Formula; Symmetry; Functional; Remark; Result
W3TiC4; P-6m2; mBEEF; doubtful: it includes the strain energy of another functional's geometry; formation enthalpy -0.1 eV per atom
TaCoRh2; P4/mmm; HSE; -; "second-order elastic constant C13 209.7 GPa; second-order elastic constant C33 469.4 GPa; second-order elastic constant C44 198.2 GPa; Poisson's ratio (Voigt–Reuss–Hill average) 0.256; longitudinal sound velocity vl (polycrystalline) 6.082 km/s; polycrystalline transverse sound velocity 3.482 km/s"
LiAgAl2S4; No. 121; DFT-LDA; doubtful: it includes the strain energy of another functional's geometry; formation enthalpy -1.1 eV per atom
TaW4Mo; No. 164; GGA-PBEsol; -; volume per atom 16 Å³/atom